Computed values

[r2SCAN+rVV10] GdBi18Sb5Se36 in No. 6 (remark: the magnetic order is undecided): largest site-resolved magnetic moment = 6.98 μ_B, μ_0M_s = 0.05 T, energetic preference for ferromagnetism over the lowest-lying alternative ordering = 0.0 meV per magnetic atom
[HSE06] Cs2MgO2 in No. 72: net magnetic moment μ = 0.00 Bohr magnetons per atom
[r2SCAN] AgCr2As2S4 in P3m1 (remark: the magnetic order is undecided): net magnetic moment μ = 0.62 Bohr magnetons per atom
[r2SCAN] Ba8AcZn3Ta6O27 in P-31m: formation energy from the elements = -3.10 eV atom⁻¹
[r2SCAN] Ti2TaNbC4 in No. 13, (121) facet: electron work function = 3.65 eV
[r2SCAN+rVV10] BaCa4Te5 in No. 166: ρ = 4.56 g cm⁻³, formation energy with respect to competing phases = 20 meV/atom, cohesive energy Ec = 4.30 eV atom⁻¹
[r2SCAN] BaScO3 in Pm-3m: incompressibility = 127 GPa
[r2SCAN with the RPA's correction] Cs2SrP2O6 in No. 166, neutral vacant O site (Va(O)): V_O formation energy (RPA-corrected) = 5.16 eV
[r2SCAN+rVV10] rock-salt BaO in Fm-3m: ρ = 6.06 g cm⁻³, formation energy with respect to competing phases = -513 meV/atom, cohesive energy Ec = 5.37 eV atom⁻¹ [measured: density = 6.001 g/cm³ (rock salt, 296 K, X-ray density), cohesive energy = 983 kJ/mol (298 K, standard enthalpy of atomisation)]
[r2SCAN+D4] GeSeS in No. 7, (010) facet: specific surface energy = 0.58 J m-2
[r2SCAN] Mg2Cr3N5 in No. 36: ρ = 3.95 g cm⁻³, formation energy with respect to competing phases = 112 meV/atom, cohesive energy Ec = 4.54 eV atom⁻¹, electronic density of states at the Fermi level N(EF) = 0.23 per eV per atom
[r2SCAN] V2Re in No. 164, (11-20) facet: specific surface energy = 3.30 J m-2
[r2SCAN] TaNb2B4 in Immm, (141) surface: specific surface energy = 2.97 J m-2
[r2SCAN] Nb2Mo3O14 in No. 6: formation energy from the elements = -2.36 eV atom⁻¹
[r2SCAN] Sc2MgC in P63/mmc: G = 36 GPa, Young's modulus = 91 GPa
[r2SCAN+rVV10] Sr2CdWO6 in P21/c: G = 56 GPa, Young's modulus = 150 GPa
[HSE06] LiScSe2 in R-3m: calculated min. direct gap = 3.00 eV, calculated band gap with SOC = 1.81 eV
[HSE06] NaCa2NiCl3 in No. 123: calculated VBM–CBM gap = 2.11 eV
[r2SCAN+rVV10] KNb7Bi2 in No. 129: ⟨γ⟩_Wulff = 0.29 J m-2, largest {hkl} Wulff area fraction = 84 %, degree of flatness of the equilibrium particle shape = 9.65, elongation of the equilibrium crystal shape = 1, particle sphericity from the Wulff construction = 0.45
[r2SCAN] Ca4Sb3 in I-43d: mean E_vac for a set of vacancies = 0.87 eV
[r2SCAN] Y5Ir3 in No. 130: incompressibility = 89 GPa
[r2SCAN] Ta2MnCo3 in R-3m (remark: the magnetic order is undecided): largest site-resolved magnetic moment = 2.51 μ_B, μ_0M_s = 0.56 T, magnitude of the spin polarisation of the Fermi-level density of states = 56 %
[r2SCAN+rVV10] BS in No. 160, (01-18) facet (remark: may be polar): specific surface energy = 1.01 J m-2
[r2SCAN] RaBe2As2 in No. 62 (remark: another defect is cheaper): lowest antisite pair formation energy = 3.28 eV